Computed values

Compound	Symmetry	System	Theory	Shortest Gd–Gd distance [Å]
tetragonal GdTi7C8 (gadolinium titanium carbide)	P4/mmm, No. 123	far configuration	DFT (PBEsol)	4.372